## Mg3Ag2 (space group I4/mmm)
r²SCAN results
Ag 4d orbital occupancy per atom: 9.9
DOS-weighted average of E − EF over occupied Ag 4d states: -5.43 eV